DFT results

[r2SCAN+SOC] HfTaNbWC4 (Cm) (remark: doubtful: it includes the strain energy of another functional's geometry): HfNb2WC4–HfTa2WC4 mixing energy (Cm endmembers as reference) = -1.034 meV atom⁻¹